Calculated properties

Formula & Space group & Functional & Shear modulus [GPa] & Young's modulus [GPa] \\
\hline
CuIr$_{24}$O$_{52}$ & C2/m & r2SCAN & 75 & 190 \\